Calculations on a Cd(Tl) center in rhombohedral Tl2ZrBr6 (space group R-3) (site fraction 1/8) with PBEsol+SOC yield a total spin moment per cell of 0.994 Bohr magnetons, a maximum atom-resolved spin moment of 0.257 Bohr magnetons and a largest single-atom μ_orb (magnitude) of 0.003 Bohr magnetons.
With rVV10, we obtain for a neutral V(Na) center (site 2 of 2) in monoclinic Na2TlInS4 (space group P2/m) (32-atom host supercell) (remark: doubtful: the moment doesn't fit the electron count, so bands are partly filled on this k-mesh) a total spin moment per cell of 0.670 Bohr magnetons and a maximum atom-resolved spin moment of 0.044 Bohr magnetons.
Calculations on Ge substituting for Ga (site 6 of 8) in Ga8TeSe5S2 (space group P1) (1 in 16) with HSE06+D3(BJ) (remark: doubtful) yield a total spin moment per cell of 0.500 Bohr magnetons and a maximum atom-resolved spin moment of 0.047 Bohr magnetons.
With DFT-PBEsol, we obtain for a neutral Fe vacancy in Ba3TiFe2O9 (space group P-3m1) (30-atom cell) a total spin moment per cell of 9.94 Bohr magnetons and a maximum atom-resolved spin moment of 2.206 Bohr magnetons.
With DFT-r2SCAN, we obtain for a neutral V(B) center in hexagonal Ca3BPO3 (space group P63/mmc) (48-atom host supercell) (remark: doubtful) a total spin moment per cell of 1 Bohr magnetons.
Calculations on a Br(Mg) center in tetragonal MgC2 (space group P42/mnm) (site fraction 1/16) with GAM yield a total spin moment per cell of 1 Bohr magnetons and a maximum atom-resolved spin moment of 0.311 Bohr magnetons.
With DFT-r2SCAN, we obtain for a W(Ge) center in kesterite Cu2ZnGeS4 (space group I-4) (site fraction 1/4) a total spin moment per cell of 2 Bohr magnetons and a maximum atom-resolved spin moment of 1.105 Bohr magnetons.
Calculations on a Br(P) center in zinc-blende BP (site fraction 1/27) with WC (remark: doubtful) yield a total spin moment per cell of 0.380 Bohr magnetons and a maximum atom-resolved spin moment of 0.048 Bohr magnetons.
Calculations on a neutral V(Fr) center in cubic Fr2RbGaF6 (space group Fm-3m) (30-atom host supercell) with DFT-PBEsol yield a total spin moment per cell of 1 Bohr magnetons and a maximum atom-resolved spin moment of 0.081 Bohr magnetons.
Calculations on a Ti(Lu) center in tetragonal Lu2MnSe4 (space group I41/amd) (site fraction 1/8) with DFT-PBEsol (remark: doubtful) yield a total spin moment per cell of 19.03 Bohr magnetons and a maximum atom-resolved spin moment of 4.213 Bohr magnetons.
With HLE16, we obtain for Sn substituting for As in Zn2Si2P3As (space group C2) (1 in 4) a total spin moment per cell of 1 Bohr magnetons and a maximum atom-resolved spin moment of 0.356 Bohr magnetons.
With DFT (LDA), we obtain for a Hf(Sc) center in monoclinic ordered Sc0.25Ga0.5Al0.25N (space group Pm) (site fraction 1/4) (remark: doubtful: the moment doesn't fit the electron count, so bands are partly filled on this k-mesh) a total spin moment per cell of 0.549 Bohr magnetons and a maximum atom-resolved spin moment of 0.051 Bohr magnetons.
With OFR2, we obtain for a neutral Cu interstitial in MoZnInF6 (space group P312) (27-atom cell) a total spin moment per cell of 10 Bohr magnetons and a maximum atom-resolved spin moment of 2.550 Bohr magnetons.
Calculations on a Cd(Ga) center in trigonal In5GaTeSe5 (space group P3m1) (site fraction 1/4) with r²SCAN+D3(BJ) yield a total spin moment per cell of 0.994 Bohr magnetons and a maximum atom-resolved spin moment of 0.088 Bohr magnetons.
With HISS, we obtain for a Cl(C) center (site 5 of 6) in trigonal Cr3Ta2NbC6 (space group P3m1) (site fraction 1/24) a total spin moment per cell of 25.19 Bohr magnetons and a maximum atom-resolved spin moment of 2.357 Bohr magnetons.
Calculations on a neutral V(O) center (site 5 of 5) in monoclinic TaNbO5 (space group Cc) (28-atom host supercell) with DFT-r2SCAN (remark: doubtful: two programs disagree under PBEsol) yield a total spin moment per cell of 2 Bohr magnetons.
With DFT-PBEsol, we obtain for a neutral F(i) center in orthorhombic KNbO3 (30-atom host supercell) a total spin moment per cell of 1 Bohr magnetons and a maximum atom-resolved spin moment of 0.481 Bohr magnetons.
With DFT-r2SCAN, we obtain for a neutral Zn(P) center (4-fold site) in trigonal Ca3Cu2Zn2P4 (space group P-3m1) (44-atom host supercell) (remark: doubtful) a total spin moment per cell of 0.960 Bohr magnetons.
With DFT (LDA), we obtain for a Co(Cu) center in tetragonal CaCu2SiS4 (space group I-42m) (site fraction 1/8) a total spin moment per cell of 2 Bohr magnetons and a maximum atom-resolved spin moment of 1.627 Bohr magnetons.
Calculations on Se substituting for P in NpP (space group Fm-3m) (25% Se) with M06-SX yield a total spin moment per cell of 14.48 Bohr magnetons and a maximum atom-resolved spin moment of 3.499 Bohr magnetons.
With r²SCAN+rVV10, we obtain for a neutral O vacancy (next to 1 Fe) in ScBiFe2O6 (space group Amm2) (30-atom cell) (remark: not the ground state) a total spin moment per cell of 28 Bohr magnetons and a maximum atom-resolved spin moment of 3.808 Bohr magnetons.
With AM05, we obtain for a neutral V(N) center (site 7 of 7) in monoclinic Ga4Al4N7P (space group Cm) (32-atom host supercell) (remark: doubtful) a total spin moment per cell of 0.345 Bohr magnetons and a maximum atom-resolved spin moment of 0.034 Bohr magnetons.
Calculations on a Sb(S) center in galena (PbS) (12.5% Sb doping) with DFT-HSE06 (remark: doubtful) yield a total spin moment per cell of 0.000 Bohr magnetons and a maximum atom-resolved spin moment of 0.000 Bohr magnetons.
Calculations on a neutral Cu vacancy in CuSO4 (space group Pnma) (48-atom cell) with r²SCAN+D3(BJ)-ATM (remark: not the ground state) yield a total spin moment per cell of 9 Bohr magnetons and a maximum atom-resolved spin moment of 0.879 Bohr magnetons.
With r²SCAN+rVV10, we obtain for a P(S) center (2-fold site) in monoclinic PtGeS2Se (space group C2/m) (12.5% P doping) a total spin moment per cell of 1 Bohr magnetons and a maximum atom-resolved spin moment of 0.445 Bohr magnetons.
Calculations on a Rh(Sr) center in tetragonal Sr2SnO4 (space group P42/ncm) (site fraction 1/8) with DFT-PBEsol yield a total spin moment per cell of 1 Bohr magnetons and a maximum atom-resolved spin moment of 0.666 Bohr magnetons.
Calculations on a Cu(Hf) center in OII-HfO2 (25% Cu doping) with DFT-PBEsol yield a total spin moment per cell of 1 Bohr magnetons and a maximum atom-resolved spin moment of 0.370 Bohr magnetons.
With DFT-PBEsol, we obtain for a Pb(Ga) center in tetragonal KGaPo2 (space group I4/mcm) (site fraction 1/8) (remark: doubtful) a total spin moment per cell of 0.390 Bohr magnetons and a maximum atom-resolved spin moment of 0.028 Bohr magnetons.
With DFT (LDA), we obtain for a neutral Nb(Te) center in hexagonal LiNbTe2 (space group P63/mmc) (32-atom host supercell) (remark: doubtful: the moment doesn't fit the electron count, so bands are partly filled on this k-mesh) a total spin moment per cell of 0.790 Bohr magnetons and a maximum atom-resolved spin moment of 0.325 Bohr magnetons.
With MS1, we obtain for Te substituting for Cu in CuBS2 (space group I-42d) (1 in 8) (remark: doubtful) a total spin moment per cell of 1 Bohr magnetons and a maximum atom-resolved spin moment of 0.319 Bohr magnetons.
Calculations on a Nb(Cu) center in stannite Cu2CdSnSe4 (site fraction 1/8) with r²SCAN+rVV10 (remark: doubtful: the moment doesn't fit the electron count, so bands are partly filled on this k-mesh) yield a total spin moment per cell of 1.107 Bohr magnetons and a maximum atom-resolved spin moment of 0.847 Bohr magnetons.
Calculations on a Cl(Se) center (site 3 of 7) in triclinic ordered GaTe0.125Se0.875 (space group P1) (site fraction 1/14) with HISS (remark: doubtful) yield a total spin moment per cell of 0.500 Bohr magnetons and a maximum atom-resolved spin moment of 0.074 Bohr magnetons.